First-principles data

1. Fe-Zn-Ga compound FeZn2Ga (space group I4/mmm, tetragonal): DFT-r2SCAN electrons per atom (filled shells, Fe 3d) 7.0, band centre from the Fermi level (filled shells, Fe 3d) -2.18 eV, electrons per atom (filled shells, Zn 3d) 9.9, band centre from the Fermi level (filled shells, Zn 3d) -7.69 eV, electrons per atom (filled shells, Ga 4s) 1.4, band centre from the Fermi level (filled shells, Ga 4s) -7.23 eV
2. Sn5Te4S (space group I4/mmm, tetragonal): r²SCAN+rVV10 electrons per atom (filled shells, Sn 5s) 1.9, band centre from the Fermi level (filled shells, Sn 5s) -6.56 eV, electrons per atom (filled shells, Sn 5p) 1.9, electrons per atom (filled shells, Te 5s) 1.8, band centre from the Fermi level (filled shells, Te 5s) -11.74 eV, electrons per atom (filled shells, Te 5p) 4.3
3. La-Ag-Zn compound LaAg2Zn9 (space group R-3m, rhombohedral): DFT-r2SCAN electrons per atom (filled shells, Zn 3d) 10, band centre from the Fermi level (filled shells, Zn 3d) -7.92 eV
4. TaMo4S10 (space group P1): r²SCAN+rVV10 electrons per atom (filled shells, Ta 5d) 3.9, electrons per atom (filled shells, Mo 4d) 5.1, band centre from the Fermi level (filled shells, Mo 4d) -3.09 eV, electrons per atom (filled shells, S 3p) 4.3, band centre from the Fermi level (filled shells, S 3p) -3.33 eV
5. CaCdInCl5 (calcium cadmium indium chloride) (space group C2/c, monoclinic): r²SCAN+rVV10 electrons per atom (filled shells, Cd 4d) 10, band centre from the valence band top (filled shells, Cd 4d) -7.78 eV, electrons per atom (filled shells, In 5s) 2.0, band centre from the valence band top (filled shells, In 5s) -1.77 eV, electrons per atom (filled shells, In 5p) 0.7, electrons per atom (filled shells, Cl 3p) 5.7
6. BaPdSnSb (barium palladium tin antimonide) (space group Cmcm, orthorhombic): r²SCAN+rVV10 electrons per atom (filled shells, Sn 5p) 2.9, band centre from the Fermi level (filled shells, Sn 5p) -2.62 eV, electrons per atom (filled shells, Sb 5s) 1.7, band centre from the Fermi level (filled shells, Sb 5s) -9.43 eV, electrons per atom (filled shells, Sb 5p) 3.9, band centre from the Fermi level (filled shells, Sb 5p) -2.79 eV
7. Cr23C6-type Fe23B6 (space group Fm-3m, cubic): DFT-r2SCAN electrons per atom (filled shells, Fe 3d) 6.7, band centre from the Fermi level (filled shells, Fe 3d) -2.78 eV, electrons per atom (filled shells, B 2p) 2.9, band centre from the Fermi level (filled shells, B 2p) -4.42 eV
8. Ni-Ir compound NiIr5 (space group Cm, monoclinic): DFT-r2SCAN electrons per atom (filled shells, Ni 3d) 8.7, band centre from the Fermi level (filled shells, Ni 3d) -2.15 eV, electrons per atom (filled shells, Ir 5d) 7.8, band centre from the Fermi level (filled shells, Ir 5d) -4.06 eV
9. La3Ni7B2 (lanthanum nickel boride) (space group R-3m, rhombohedral): DFT-r2SCAN electrons per atom (filled shells, La 5d) 2.5, band centre from the Fermi level (filled shells, La 5d) -2.78 eV, electrons per atom (filled shells, La 4f) 0.3, band centre from the Fermi level (filled shells, La 4f) -2.02 eV, electrons per atom (filled shells, Ni 3d) 8.8, band centre from the Fermi level (filled shells, Ni 3d) -2.27 eV
10. SrMg3GeN4 (space group I4_1/a, tetragonal): DFT-r2SCAN electrons per atom (filled shells, Ge 4s) 1.0, band centre from the valence band top (filled shells, Ge 4s) -10.17 eV, electrons per atom (filled shells, Ge 4p) 1.2, band centre from the valence band top (filled shells, Ge 4p) -3.47 eV, electrons per atom (filled shells, N 2p) 4.8, band centre from the valence band top (filled shells, N 2p) -1.73 eV
11. RbDy2Cl7 (space group Pnma): r²SCAN+rVV10 electrons per atom (filled shells, Rb 4p) 6.0, band centre from the valence band top (filled shells, Rb 4p) -8.33 eV, electrons per atom (filled shells, Dy 5d) 1.7, electrons per atom (filled shells, Cl 3p) 5.5, band centre from the valence band top (filled shells, Cl 3p) -1.33 eV
12. Rb4K3AgF8 (rubidium potassium silver fluoride) (space group R-3m, rhombohedral): DFT-r2SCAN electrons per atom (filled shells, Rb 4p) 6.0, band centre from the valence band top (filled shells, Rb 4p) -8.97 eV, electrons per atom (filled shells, K 3p) 6.0, band centre from the valence band top (filled shells, K 3p) -11.28 eV, electrons per atom (filled shells, Ag 4d) 10, band centre from the valence band top (filled shells, Ag 4d) -0.74 eV
13. Nb4SnC2P (space group P-6m2, hexagonal): DFT-r2SCAN electrons per atom (filled shells, Nb 4d) 4.1, band centre from the Fermi level (filled shells, Nb 4d) -3.55 eV, electrons per atom (filled shells, Sn 5s) 1.4, band centre from the Fermi level (filled shells, Sn 5s) -7.96 eV, electrons per atom (filled shells, Sn 5p) 2.7, band centre from the Fermi level (filled shells, Sn 5p) -3.62 eV
14. MgPd4Zn2Ge (magnesium palladium zinc germanide) (space group P4/mmm, tetragonal): DFT-r2SCAN electrons per atom (filled shells, Pd 4d) 9.5, band centre from the Fermi level (filled shells, Pd 4d) -3.49 eV, electrons per atom (filled shells, Zn 3d) 10, band centre from the Fermi level (filled shells, Zn 3d) -7.61 eV, electrons per atom (filled shells, Ge 4s) 1.5, band centre from the Fermi level (filled shells, Ge 4s) -9.46 eV
15. Y2FeNiC (yttrium iron nickel carbide) (space group P4/mmm, tetragonal): DFT-r2SCAN electrons per atom (filled shells, C 2p) 3.5, band centre from the Fermi level (filled shells, C 2p) -3.02 eV
16. CaAg2PdF6 (calcium silver palladium fluoride) (space group C2/m, monoclinic): DFT-r2SCAN electrons per atom (filled shells, Ag 4d) 9.9, band centre from the valence band top (filled shells, Ag 4d) -1.18 eV, electrons per atom (filled shells, Pd 4d) 8.4, band centre from the valence band top (filled shells, Pd 4d) -2.11 eV, electrons per atom (filled shells, F 2p) 5.7, band centre from the valence band top (filled shells, F 2p) -4.15 eV